orthorhombic I3Ru [#59] | r2SCAN+rVV10 | formation energy from the elements: -0.1 eV per atom; vs experiment: I3Ru (phase not stated): formation enthalpy = -65.7 kJ/mol (298 K)